r2SCAN+rVV10 predicts that CrRuSb4 (P2/m, No. 10) has a density of 8.03 g/cm³, an energy above competing phases of 36 meV/atom, a cohesive energy of 3.77 eV/atom and a states at Fermi level of 0.22 per eV per atom.